{"compound": "Co3Pt3Ni", "space_group": "R3m", "system": "(11-20) surface, 5.3 Å film", "method": "DFT-PBEsol", "γ_surf [J m⁻²]": 2.37}
{"compound": "Ba3SSe2", "space_group": "C2/c", "system": "neutral Se-site vacancy (site 1 of 2), periodic cell with 36 atoms", "method": "DFT-PBEsol", "remark": "doubtful: the moment doesn't fit the electron count, so bands are partly filled on this k-mesh", "net spin magnetic moment per cell [μB]": 1.179, "maximum atom-resolved spin moment [μB]": 0.031}
{"compound": "KRhO2", "space_group": "R-3m", "method": "hybrid DFT (HSE06)", "theoretical largest spacing between adjacent energy levels near the Fermi level [eV]": 3.302, "theoretical energy of the lowest unoccupied state relative to the highest occupied state [eV]": 3.302}
{"compound": "MnCo3PtNi3", "space_group": "Pmm2", "system": "Pd substituting for Pt, 1 in every 4 substituted", "method": "DFT-PBEsol", "D(E) averaged from about 0.4 eV below to about 0.4 eV above EF [states/eV per atom]": 1.366, "degree of spin polarisation around EF [%]": -24.99, "net spin magnetic moment per cell [μB]": 39.01, "maximum atom-resolved spin moment [μB]": 2.808}
{"compound": "Ga6N5Sb", "space_group": "Pm", "system": "neutral N vacancy (site 5 of 5), 24-atom cell, from the pure elements", "method": "MACE-MPA-0 (machine-learned potential)", "formation energy E_f [eV]": 1.89}
{"compound": "CsHg2TlTe4", "space_group": "I222", "method": "CAM-B3LYP", "strong optical absorption onset E_onset at 10 μm⁻¹ [eV]": 4.593, "reflectance (589 nm) [%]": 15.67, "589 nm refractive index": 2.311, "imaginary part of the refractive index at 589 nm": 0.000, "193 nm refractive index": 2.534, "imaginary part of the refractive index at 193 nm": 1.480}
{"compound": "TiCu2Al4", "space_group": "R3m", "method": "SG4", "D(E) averaged from about 0.2 eV below to about 0.2 eV above EF [states/eV per atom]": 0.500}
{"compound": "In2Al2N3P", "space_group": "Pm", "system": "neutral In-on-P antisite, 32-atom supercell, referenced to the pure elements", "method": "hybrid DFT (HSE06)", "remark": "doubtful: it includes the strain energy of another functional's geometry", "formation energy E_f [eV]": 1.53}
{"compound": "Hf2Nb16C15", "space_group": "P1", "system": "close pair", "method": "DFT (r2SCAN)", "D(E) averaged from about 0.4 eV below to about 0.4 eV above EF [states/eV per atom]": 0.302}
{"compound": "Zr3SnN", "space_group": "Cmcm", "method": "N12", "D(E) averaged from about 0.4 eV below to about 0.4 eV above EF [states/eV per atom]": 0.504}
{"compound": "CoB", "space_group": "Pnma", "system": "(110) surface, 3.9 Å film", "method": "DFT (r2SCAN)", "D(E) averaged from about 0.2 eV below to about 0.2 eV above EF [states/eV per atom]": 0.424, "degree of spin polarisation around EF [%]": -67.26, "maximum atom-resolved spin moment [μB]": 1.252}
{"compound": "Na2TiTeO6", "space_group": "R3", "system": "F substituting for O (site 2 of 2), 1 in every 18 substituted", "method": "hybrid DFT (HSE06)", "lattice parameter a [angstrom]": 5.254, "cell parameter along the c axis [angstrom]": 15.85, "relative variation of the volume per atom [%]": 2.030}
{"compound": "VMn2Ga", "space_group": "Fm-3m", "system": "(110) surface, 6.1 Å film", "method": "DFT (r2SCAN)", "remark": "doubtful", "nearest-neighbor distance averaged over all atoms [angstrom]": 2.584, "height difference between the highest and lowest nuclei in the film [angstrom]": 4.339, "shortest interatomic distance [angstrom]": 2.526}
{"compound": "Ti5TaSb2", "space_group": "P-4m2", "system": "neutral Ta-on-Sb antisite, periodic cell with 32 atoms", "method": "mBEEF", "D(E) averaged from about 0.4 eV below to about 0.4 eV above EF [states/eV per atom]": 1.229}
{"compound": "K2VBr6(1 1 1) surface", "space_group": "Fm-3m", "system": "5.9 Å slab", "method": "PBEsol+DMFT", "largest long-lived d-shell local moment in the paramagnetic state [μB]": 1.117, "maximum short-time (τ = 0) d-shell moment [μB]": 1.740}
{"compound": "Ga4Al4Te3Se5", "space_group": "P3m1", "system": "P substituting for Te (site 1 of 3), 1 in every 9 substituted", "method": "HSE06+D3(BJ)", "theoretical largest spacing between adjacent energy levels near the Fermi level [eV]": 0.809, "theoretical energy of the lowest unoccupied state relative to the highest occupied state [eV]": 0.000}
{"compound": "Sr2Au2Al", "space_group": "C2/m", "system": "neutral Sr-site vacancy (8-fold site), periodic cell with 30 atoms", "method": "DFT (r2SCAN)", "D(E) averaged from about 0.4 eV below to about 0.4 eV above EF [states/eV per atom]": 0.574}
{"compound": "Pb2SeTe", "space_group": "Pm", "system": "Sb substituting for Te (site 2 of 3), 1 in 6", "method": "hybrid DFT (HSE06)", "remark": "doubtful: it includes the strain energy of another functional's geometry", "energy of substitution [eV]": 1.54}
{"compound": "AmCl3", "space_group": "P63/m", "system": "(0001) surface, 4.1 Å film", "method": "DFT-PBEsol", "nearest-neighbor distance averaged over all atoms [angstrom]": 2.708, "height difference between the highest and lowest nuclei in the film [angstrom]": 2.938, "shortest interatomic distance [angstrom]": 2.708}
{"compound": "Sr2BiSbO6", "space_group": "R3", "method": "DFT (r2SCAN)", "CBM effective mass [m_0]": 0.90}
{"compound": "VTeSe4", "space_group": "C2/m", "system": "free-standing 2D crystal, 2 monolayers", "method": "HSE06+D3(BJ)", "remark": "doubtful", "electron affinity [eV]": 5.48}
{"compound": "HgAl2S4", "space_group": "I-4", "system": "Ge substituting for Al (site 2 of 2), 1 in 16", "method": "DFT-PBEsol", "remark": "doubtful: the moment doesn't fit the electron count, so bands are partly filled on this k-mesh", "theoretical largest spacing between adjacent energy levels near the Fermi level [eV]": 1.815, "theoretical energy of the lowest unoccupied state relative to the highest occupied state [eV]": 0.015}
{"compound": "Sc3PdAl3Si2", "space_group": "P-62m", "method": "DFT (r2SCAN)", "theoretical electronic band gap [eV]": 0.00}
{"compound": "MnCoTe2", "space_group": "P-4m2", "system": "free-standing 2D crystal, 1L nanosheet", "method": "hybrid DFT (HSE06)", "remark": "doubtful", "degree of spin polarisation around EF [%]": 77.26}
{"compound": "Pd2AuSn4(10-11) surface", "space_group": "R-3m", "system": "11.2 Å slab", "method": "optPBE-vdW", "theoretical electronic band gap [eV]": 0.00}
{"compound": "V2Al3", "space_group": "C2/m", "method": "optPBE-vdW", "bulk modulus B [GPa]": 125}
{"compound": "Pb4S3Se", "space_group": "Fmm2", "system": "neutral Se-site vacancy, periodic cell with 32 atoms", "method": "DFT (r2SCAN)", "mean radial displacement of the defect's first coordination shell (positive outward) [angstrom]": -0.116, "largest displacement magnitude among host-lattice atoms [angstrom]": 0.141}
{"compound": "ScV2Ga4", "space_group": "I4/mmm", "system": "(101) surface, 8.0 Å film", "method": "DFT (LDA)", "remark": "doubtful: it includes the strain energy of another functional's geometry", "γ_surf [J m⁻²]": 1.86}
{"compound": "palladium silicide (Pd2Si)", "space_group": "Fm-3m", "method": "hybrid DFT (HSE06)", "D(E) averaged from about 0.4 eV below to about 0.4 eV above EF [states/eV per atom]": 0.393}
{"compound": "MnCo2Fe3", "space_group": "P-3m1", "method": "r2SCAN-L", "remark": "doubtful: it includes the strain energy of another functional's geometry", "E_mix (ref. CoFe and MnFe, both Pm-3m) [meV/atom]": 35.98}
{"compound": "InAlB4N6", "space_group": "P3m1", "system": "Ge substituting for B (site 1 of 4), with 8.33% germanium", "method": "DFT (r2SCAN)", "theoretical largest spacing between adjacent energy levels near the Fermi level [eV]": 0.413, "theoretical energy of the lowest unoccupied state relative to the highest occupied state [eV]": 0.000}
{"compound": "Y6RuGa2", "space_group": "P-62m", "system": "(10-10) surface, 13.4 Å film", "method": "DFT-PBEsol", "D(E) averaged from about 0.2 eV below to about 0.2 eV above EF [states/eV per atom]": 1.192}